orthorhombic Cu₂SnTe₃(101)/emplectite BiCuS₂(001) interface by r2SCAN+rVV10 -> minimum atom–atom distance between film and substrate 2.30 Å, dipole potential step across the interface -0.467 eV
Cu3Au-type VIr₃(100)/tetragonal Ca₂ZnN₂(001) interface by r2SCAN+rVV10 -> minimum atom–atom distance between film and substrate 1.81 Å, dipole potential step across the interface 3.81 eV
orthorhombic SrSn(010)/trigonal SrSb₂O₆(101̄1) interface by r2SCAN+rVV10 -> minimum atom–atom distance between film and substrate 2.07 Å, dipole potential step across the interface -2.55 eV
C11b TaNi₂(001)/monoclinic Al₂O₃(100) interface, lattice match 2 by r2SCAN+rVV10 -> minimum atom–atom distance between film and substrate 2.12 Å, dipole potential step across the interface 1.78 eV
hexagonal YSi₂(101̄1)/orthorhombic GeAsSe(001) interface by r2SCAN+rVV10 -> minimum atom–atom distance between film and substrate 2.88 Å, dipole potential step across the interface -0.161 eV
body-centered cubic Ta(100)/cubic CaTe(100) interface by r2SCAN+rVV10 -> minimum atom–atom distance between film and substrate 3.06 Å, dipole potential step across the interface 1.56 eV
face-centered cubic Al(100)/orthorhombic TaVO₅(100) interface by r2SCAN+rVV10 -> minimum atom–atom distance between film and substrate 1.83 Å, dipole potential step across the interface -1.63 eV
cubic HfN(100)/cubic ScPtSb(100) interface by r2SCAN+rVV10 -> minimum atom–atom distance between film and substrate 2.11 Å, dipole potential step across the interface -1.71 eV